Calculated properties

DFT (LDA) gives tetragonal ScCuNiGe2 (I-4m2, No. 119) a density of states N(E) averaged over approximately E_F ± 0.2 eV of 0.419 states/eV per atom. hybrid DFT (HSE06) gives Fe4Ti3Si (Im-3m) a density of states N(E) averaged over approximately E_F ± 0.2 eV of 0.059 states/eV per atom. DFT (LDA) gives monoclinic Os3Pd4 (C2/m, No. 12) (at the lattice parameters of Fe3Pd4) a density of states N(E) averaged over approximately E_F ± 0.2 eV of 1.004 states/eV per atom. DFT (PBEsol) gives MnNi5Fe2 (I4/mmm) a density of states N(E) averaged over approximately E_F ± 0.2 eV of 0.837 states/eV per atom, a spin polarization near E_F of -14.82 % and a highest spin magnetic moment among all atomic sites of 3.163 Bohr magnetons. r2SCAN+rVV10 predicts that monoclinic FeV2TeS5 (Cm, No. 8) has a density of states N(E) averaged over approximately E_F ± 0.2 eV of 0.265 states/eV per atom and a highest spin magnetic moment among all atomic sites of 2.674 Bohr magnetons. vdW-DF-C09 gives tetragonal TaW8 (I4/mmm, No. 139) a density of states N(E) averaged over approximately E_F ± 0.2 eV of 0.418 states/eV per atom. r2SCAN+SOC predicts that orthorhombic Mg4La2PtCd (Amm2, No. 38) has a density of states N(E) averaged over approximately E_F ± 0.2 eV of 0.586 states/eV per atom. DFT (PBEsol) predicts that monoclinic Cu2HgSnSTe3 (Cm, No. 8) has a density of states N(E) averaged over approximately E_F ± 0.2 eV of 0.086 states/eV per atom.